[B3LYP-D4/C-PCM with 12 explicit outer waters] [WO₄]2- in aqueous media, singlet with a tetrahedral ligand arrangement: mean bond length ⟨W–O_oxo⟩ = 1.794 Å, mean number of solute–H···OH₂ hydrogen bonds to the outer waters = 0.0, average number of hydrogen bonds accepted from outer-sphere water molecules = 8.3